First-principles data

formula; symmetry; case; theory; remark; result
BaLaCu2As2; P-3m1, no. 164; -; PBEsol; without LO-TO splitting; highest zone-center phonon 220 cm⁻¹
MnFe2Pd; I4/mmm, no. 139; -; OFR2; not the ground state; magnetic moment 2.29 μB per atom
LiS8; C2/m, no. 12; -; HSE06+D3(BJ); -; formation energy -0.19 eV per atom
Be5Se2Te3; I-4m2, no. 119; under 3 GPa; sX-LDA; -; calculated band gap 2.11 eV
NiAs-type IrSb; -; +1.2% uniaxial strain parallel to [1-100]; PBEsol; -; "density of states within about 0.2 eV of the Fermi level 0.491 states/eV per atom; mean Fermi velocity 7.233 10⁵ m/s; energy relative to the unstrained cell 1.109 meV/atom; uniaxial stress, positive in tension 1.476 GPa"
Al2Ga2N3As; P3m1; -; SCAN+rVV10; doubtful: the cell isn't fully relaxed; calculated band gap 0.00 eV
Mg5PdSn; P4/mmm; -; PBEsol+SOC; -; density of states within about 0.2 eV of the Fermi level 0.280 states/eV per atom
Hf2Mo; Cmcm, no. 63; -1% uniaxial strain parallel to [010]; PBEsol; -; lowest optical phonon at the zone centre (negative if imaginary) 69.24 cm⁻¹
hcp Al; P6_3/mmc, no. 194; [1-100]–[0001] shear strain: +3.6%; r2SCAN; -; "mean distance to the nearest neighbour 2.792 Å; shortest distance from Al to its first shell of neighbours 2.792 Å; longest distance from Al to its first shell of neighbours 2.889 Å"
NbWSe4; P2/m; -; BEEF-vdW; -; formation energy -0.52 eV per atom
V2MoRh; Fm-3m, no. 225; -; PBEsol; -; "lowest optical phonon at the zone centre (negative if imaginary) 169.0 cm⁻¹; electron-phonon coupling constant λ 1.172; electrons' mean free path at 300 K 1.791 nm"
Sn4S2SeTe; C2/m, no. 12; -; HSE06; -; volume 27.0 Å³ per atom